Computed values

Formula, Space group, Case, Method, Remark, Surface energy [J/m²]
PbSO3, P21/m, (100) surface, r²SCAN+rVV10, -, 0.53
ThGa2, "I41/amd, No. 141", (110) facet, r²SCAN+rVV10, -, 1.56
antiperovskite Ca3PbO, "Pm-3m, No. 221", (110) facet, DFT (r2SCAN), -, 0.91
FrHf2N3, P-3m1, (0001) surface, r²SCAN+rVV10, -, 0.12
Pa3Ta, Pm-3m, (221) surface, DFT (PBE), -, 1.49
LuOF, F-43m, (331) surface, DFT (r2SCAN), -, 1.09
ZrSeS, C2/m, (001) surface, r²SCAN+rVV10, perhaps lowered by a distortion, 0.34
Ba2TaMo3P4, "P42/mcm, No. 132", (001) facet, DFT (PBE), -, 0.59
ThAl2, P6/mmm, (0001) surface, DFT (PBE), -, 1.59
Ba2InSbSe5, "Cmc21, No. 36", (110) facet, r²SCAN+rVV10, -, 0.59
orthorhombic iron disulfide, -, "(210) facet, no spin", r²SCAN+rVV10, may be polar, 1.79
BaAgAs, P-6m2, (10-12) surface, DFT (r2SCAN), -, 0.75